First-principles data

compound  space group  theory  result
LiRuGa2  Fm-3m, No. 225  r2SCAN  average Bader volume per Li atom 3.0 Å^3; average Bader volume per Ru atom 20.6 Å^3; average Bader volume per Ga atom 15.2 Å^3
TiTa2Si2  P4/mbm, No. 127  r2SCAN  average Bader volume per Ti atom 10.6 Å^3; average Bader volume per Ta atom 16.0 Å^3; average Bader volume per Si atom 17.0 Å^3
CaMgF4  C2/c  r2SCAN  average Bader volume per Ca atom 11.2 Å^3; average Bader volume per Mg atom 4.7 Å^3; average Bader volume per F atom 14.4 Å^3
MnSe2O5  C2/c, No. 15  r2SCAN+U  average Bader volume per Mn atom 10.2 Å^3; average Bader volume per Se atom 15.1 Å^3; average Bader volume per O atom 14.7 Å^3
Ti5As3  Pnma  r2SCAN  average Bader volume per Ti atom 11.6 Å^3; average Bader volume per As atom 23.3 Å^3
BaBi2Se4  Cmcm  r2SCAN+rVV10  average Bader volume per Ba atom 27.6 Å^3; average Bader volume per Bi atom 23.7 Å^3; average Bader volume per Se atom 34.6 Å^3
Sc2InS  R-3m, No. 166  r2SCAN  average Bader volume per Sc atom 12.2 Å^3; average Bader volume per In atom 35.0 Å^3; average Bader volume per S atom 24.1 Å^3
Y10RuAg3  P6_3/mmc, No. 194  r2SCAN  average Bader volume per Y atom 22.2 Å^3; average Bader volume per Ru atom 36.3 Å^3; average Bader volume per Ag atom 36.0 Å^3
Ca2PtZn4Ga3  P-4m2, No. 115  r2SCAN  average Bader volume per Ca atom 14.2 Å^3; average Bader volume per Pt atom 25.6 Å^3; average Bader volume per Zn atom 17.5 Å^3; average Bader volume per Ga atom 20.9 Å^3
La2Au3  I4/mmm, No. 139  r2SCAN  average Bader volume per La atom 21.6 Å^3; average Bader volume per Au atom 27.6 Å^3
Rh3BSb  P-1, No. 2  r2SCAN  average Bader volume per Rh atom 15.5 Å^3; average Bader volume per B atom 6.5 Å^3; average Bader volume per Sb atom 17.1 Å^3
Ti5AlSb2  I4/mcm, No. 140  r2SCAN  average Bader volume per Ti atom 13.0 Å^3; average Bader volume per Al atom 20.7 Å^3; average Bader volume per Sb atom 28.5 Å^3
C15H14O5S  P-1, No. 2  r2SCAN+rVV10  average Bader volume per C atom 10.1 Å^3; average Bader volume per H atom 6.4 Å^3; average Bader volume per O atom 16.8 Å^3; average Bader volume per S atom 5.8 Å^3
Ti3NiPd3As4  Pm, No. 6  r2SCAN  average Bader volume per Ti atom 10.5 Å^3; average Bader volume per Ni atom 12.7 Å^3; average Bader volume per Pd atom 17.6 Å^3; average Bader volume per As atom 20.2 Å^3
ZnMn10N8  C2/m, No. 12  r2SCAN  average Bader volume per Zn atom 10.9 Å^3; average Bader volume per Mn atom 10.0 Å^3; average Bader volume per N atom 10.6 Å^3
Bi2NiRhO6  P2_1/c, No. 14  r2SCAN+U  average Bader volume per Bi atom 16.3 Å^3; average Bader volume per Ni atom 8.8 Å^3; average Bader volume per Rh atom 10.9 Å^3; average Bader volume per O atom 11.4 Å^3